formula  system  functional  remark  result
Ru substituting for Al at the coincidence interface of RuAl(110) with Ti(0001)  one antisite atom per 1.26 nm², matched at 10:18 surface cells, rotated by 5.3°, Ti strained by -2.2% and -4.2%  RPBE  the same calculation in r2SCAN missed its lab check; an idealized interface, with no sites tried inside the Ti; a lower structure may exist; a lower, rearranged form isn't counted; the conductor would break within itself first  Rice-Wang change in the work of separation per antisite atom (negative if embrittling) (antisite atom on the RuAl fracture surface) 0.60 eV
substitutional Ti on Si sites at the (113) twin boundary of C54-TiSi2  one antisite atom per 0.72 nm², with a the shortest axis and c the longest  RPBE  not checked against measurements; the fracture surfaces are metastable  Rice-Wang change in the work of separation per antisite atom (negative if embrittling) (antisite atom left where the cleavage finds it) 0.64 eV
Si substituting for Co at the coincidence interface of B20 CoSi(001) with N-terminated TiN(111)  antisite areal density 1/1.15 nm⁻², 6:15 coincidence-site supercell, twisted by 0°, with 1.5% and -2.4% strain on TiN  r2SCAN  this method missed its lab check; an idealized interface, with no sites tried inside the TiN; may not be fully relaxed; the host has moments that may be an artifact; the interface was relaxed in a higher electronic state  Rice-Wang change in the work of separation per antisite atom (negative if embrittling) (antisite atom on the TiN fracture surface) -0.98 eV; change in the work of separation per area (antisite atom on the TiN fracture surface) -0.14 J/m²
Ru substituting for Al at the RuAl(110)/Ti-terminated TiN(111) coincidence interface  antisite areal density 1/1.64 nm⁻², 13:21 coincidence-site supercell, twisted by 11.3°, with 1.7% and -1.2% strain on TiN  RPBE  the same calculation in r2SCAN missed its lab check; an idealized interface, with no sites tried inside the TiN; the conductor would break within itself first  Rice-Wang change in the work of separation per antisite atom (negative if embrittling) (antisite atom on the TiN fracture surface) 1.68 eV
Si substituting for Mo at the coincidence interface of tetragonal MoSi2(110) with bcc Ta(110)  1 antisite per 1.06 nm², 3:7 surface-cell coincidence, twist 24.7°, Ta strain 1.4% and -3.1%  RPBE  the same calculation in r2SCAN missed its lab check; an idealized interface, with no sites tried inside the Ta; the conductor would break within itself first  Rice-Wang change in the work of separation per antisite atom (negative if embrittling) (antisite atom on the MoSi2 fracture surface) -1.31 eV
Si substituting for Ni at the Σ5 (310)[001] symmetric tilt grain boundary in fluorite NiSi2  one antisite atom per 0.92 nm²  r2SCAN  not checked against measurements; the fracture surfaces are metastable; the cut leaves faces that lie above the crystal's plain ones  Rice-Wang change in the work of separation per antisite atom (negative if embrittling) (antisite atom left where the cleavage finds it) -0.77 eV; change in the work of separation per area (antisite atom left where the cleavage finds it) -0.13 J/m²; free-surface segregation energy from a substitutional site in bulk NiSi2 (negative if bound) (antisite atom left where the cleavage finds it) -2.37 eV
C1 (CaF2-type) CoSi2 with Si substituted on Co sites at the Σ11 (113)[1-10] symmetric tilt grain boundary  1 antisite/0.94 nm²  r2SCAN  not checked against measurements; the host has moments that may be an artifact; the fracture surfaces are metastable  Rice-Wang change in the work of separation per antisite atom (negative if embrittling) (antisite atom left where the cleavage finds it) -1.21 eV; change in the work of separation per area (antisite atom left where the cleavage finds it) -0.21 J/m²; free-surface segregation energy from a substitutional site in bulk CoSi2 (negative if bound) (antisite atom left where the cleavage finds it) -1.10 eV
substitutional Cu on Al sites at the (112)[1-10] symmetric tilt grain boundary of θ-phase CuAl2  1 antisite/0.83 nm²  PBEsol  not checked against measurements; the fracture surfaces are metastable  Rice-Wang change in the work of separation per antisite atom (negative if embrittling) (antisite atom at its most stable site on either fracture surface) -0.11 eV
Co substituting for Si at the coincidence interface of Si-terminated CoSi2(111) with bcc Ta(110)  1 antisite per 1.22 nm², 5:8 surface-cell coincidence, twist 24.7°, Ta strain 0.5% and -1.5%  r2SCAN  this method missed its lab check; an idealized interface, with no sites tried inside the Ta; the conductor would break within itself first  Rice-Wang change in the work of separation per antisite atom (negative if embrittling) (antisite atom on the CoSi2 fracture surface) -0.12 eV; change in the work of separation per area (antisite atom on the CoSi2 fracture surface) -0.02 J/m²
Si substituting for Co at the coincidence interface of Si-terminated CoSi2(111) with N-terminated wurtzite AlN(000-1)  antisite areal density 1/1.10 nm⁻², 9:13 coincidence-site supercell, twisted by 13.9°, with 0.7% and 0.7% strain on AlN  r2SCAN  this method missed its lab check; an idealized interface, with no sites tried inside the AlN; the conductor would break within itself first; includes a transfer of charge that parted faces wouldn't have  Rice-Wang change in the work of separation per antisite atom (negative if embrittling) (antisite atom on the AlN fracture surface) -3.20 eV; change in the work of separation per area (antisite atom on the AlN fracture surface) -0.47 J/m²
substitutional Si on W sites at the (103)[010] symmetric tilt grain boundary of C11b-WSi2  1 antisite/1.00 nm²  RPBE  not checked against measurements  Rice-Wang change in the work of separation per antisite atom (negative if embrittling) (antisite atom at its most stable site on either fracture surface) -3.08 eV
W substituting for Si at the coincidence interface of tetragonal WSi2(110) with Si-terminated 3C-SiC(111)  antisite areal density 1/0.71 nm⁻², 4:9 coincidence-site supercell, twisted by 0.2°, with -1.7% and -2.5% strain on SiC  PBEsol  the same calculation in r2SCAN missed its lab check; an idealized interface, with no sites tried inside the SiC  Rice-Wang change in the work of separation per antisite atom (negative if embrittling) (antisite atom on the WSi2 fracture surface) 0.03 eV
Ir substituting for Al at the metastable form of the coincidence interface of IrAl(110) with O-terminated α-quartz SiO2(0001)  antisite areal density 1/1.27 nm⁻², 10:6 coincidence-site supercell, twisted by 0°, with 1.4% and -0.6% strain on SiO2  RPBE  the same calculation in r2SCAN missed its lab check; an idealized interface, with no sites tried inside the SiO2; the partner has distorted; the clean interface may be only metastable; the conductor would break within itself first; the fracture surfaces are metastable; the bare oxygen-rich face may have a lower form  Rice-Wang change in the work of separation per antisite atom (negative if embrittling) (antisite atom on the IrAl fracture surface) -0.67 eV
Si substituting for Co at the coincidence interface of Si-terminated CoSi2(111) with β-Si3N4(0001)  antisite areal density 1/0.49 nm⁻², 4:1 coincidence-site supercell, twisted by 0°, with -1.2% and -1.2% strain on Si3N4  PBEsol  the same calculation in r2SCAN missed its lab check; an idealized interface, with no sites tried inside the Si3N4; the fracture surfaces are metastable  Rice-Wang change in the work of separation per antisite atom (negative if embrittling) (antisite atom on the CoSi2 fracture surface) -0.34 eV
Si substituting for Mo at the coincidence interface of tetragonal MoSi2(110) with N-terminated wurtzite AlN(000-1)  one antisite atom per 0.71 nm², matched at 4:9 surface cells, rotated by 0.1°, AlN strained by -2.8% and -3.1%  PBEsol  the same calculation in r2SCAN missed its lab check; an idealized interface, with no sites tried inside the AlN; the conductor would break within itself first; the fracture surfaces are metastable; includes a transfer of charge that parted faces wouldn't have  Rice-Wang change in the work of separation per antisite atom (negative if embrittling) (antisite atom on the AlN fracture surface) -6.12 eV
substitutional Ru on the Al sublattice at the Σ9 (221)/[1-10] STGB in CsCl-type RuAl  1 antisite/0.80 nm²  r2SCAN  not checked against measurements  Rice-Wang change in the work of separation per antisite atom (negative if embrittling) (antisite atom at its most stable site on either fracture surface) 0.15 eV; change in the work of separation per area (antisite atom at its most stable site on either fracture surface) 0.03 J/m²; free-surface segregation energy from a substitutional site in bulk RuAl (negative if bound) (antisite atom at its most stable site on either fracture surface) -0.07 eV
Co substituting for Si at the coincidence interface of B20 CoSi(001) with bcc Ta(110)  one antisite atom per 1.15 nm², matched at 6:15 surface cells, rotated by 1°, Ta strained by 2.7% and -3.2%  r2SCAN  this method missed its lab check; an idealized interface, with no sites tried inside the Ta; a lower structure may exist; the host has moments that may be an artifact; the interface was relaxed in a higher electronic state; the conductor would break within itself first  Rice-Wang change in the work of separation per antisite atom (negative if embrittling) (antisite atom on the Ta fracture surface) 1.69 eV; change in the work of separation per area (antisite atom on the Ta fracture surface) 0.24 J/m²
Si substituting for Co at the coincidence interface of B20 CoSi(001) with Ta-terminated WC-type TaN(0001)  antisite areal density 1/1.54 nm⁻², 8:21 coincidence-site supercell, twisted by 0°, with -0.5% and -1.5% strain on TaN  r2SCAN  this method missed its lab check; an idealized interface, with no sites tried inside the TaN; the host has moments that may be an artifact; the interface was relaxed in a higher electronic state; the conductor would break within itself first  Rice-Wang change in the work of separation per antisite atom (negative if embrittling) (antisite atom on the TaN fracture surface) -0.82 eV; change in the work of separation per area (antisite atom on the TaN fracture surface) -0.09 J/m²
Si substituting for Co at the coincidence interface of Si-terminated CoSi2(111) with N-terminated WC-type TaN(0001)  antisite areal density 1/0.86 nm⁻², 7:12 coincidence-site supercell, twisted by 10.9°, with -2.2% and -2.2% strain on TaN  PBEsol  the same calculation in r2SCAN missed its lab check; an idealized interface, with no sites tried inside the TaN; a lower structure may exist; the clean interface may be only metastable; the conductor would break within itself first; the fracture surfaces are metastable  Rice-Wang change in the work of separation per antisite atom (negative if embrittling) (antisite atom on the CoSi2 fracture surface) -0.26 eV
Sc occupying an Al site at the coincidence-site-lattice Σ3 (112)[1-10] symmetric tilt boundary in L1_2 Al3Sc  1 antisite/1.64 nm²  RPBE  not checked against measurements; the cut leaves faces that lie above the crystal's plain ones  Rice-Wang change in the work of separation per antisite atom (negative if embrittling) (antisite atom left where the cleavage finds it) 1.09 eV
substitutional Mo on Si sites at the MoSi2(110)/TaN(0001) interface (tetragonal MoSi2, N-terminated WC-type TaN)  antisite areal density 1/0.71 nm⁻², 4:9 coincidence-site supercell, twisted by 0.1°, with 2.8% and 2.5% strain on TaN  RPBE  the same calculation in r2SCAN missed its lab check; an idealized interface, with no sites tried inside the TaN; the fracture surfaces are metastable  Rice-Wang change in the work of separation per antisite atom (negative if embrittling) (antisite atom on the TaN fracture surface) -0.58 eV
Si substituting for Co at the coincidence interface of Si-terminated CoSi2(111) with two sheets of graphene  1 antisite per 1.10 nm² of interface, 3:7 coincidence of surface cells, twist angle 10.9°, in-plane strains of 0.1% and 0.1% in graphene  rev-vdW-DF2  the same calculation in r2SCAN missed its lab check; an idealized interface, with no sites tried inside the graphene  Rice-Wang change in the work of separation per antisite atom (negative if embrittling) (antisite atom on the CoSi2 fracture surface) 0.03 eV
Ni_Si at the NiSi2(111) (Si-terminated)/TaN(0001) (WC-type, Ta-terminated) coincidence interface  antisite areal density 1/0.88 nm⁻², 7:12 coincidence-site supercell, twisted by 10.9°, with -1% and -1% strain on TaN  PBEsol  the same calculation in r2SCAN missed its lab check; an idealized interface, with no sites tried inside the TaN; the conductor would break within itself first  Rice-Wang change in the work of separation per antisite atom (negative if embrittling) (antisite atom on the NiSi2 fracture surface) 0.11 eV
Si substituting for Co at the coincidence interface of B20 CoSi(001) with Ru(0001)  one antisite atom per 0.96 nm², matched at 5:15 surface cells, rotated by 11.6°, Ru strained by 2.5% and -1.4%  RPBE  the same calculation in r2SCAN missed its lab check; an idealized interface, with no sites tried inside the Ru; the interface was relaxed in a higher electronic state; the host has moments that may be an artifact; the conductor would break within itself first  Rice-Wang change in the work of separation per antisite atom (negative if embrittling) (antisite atom on the CoSi fracture surface) 0.14 eV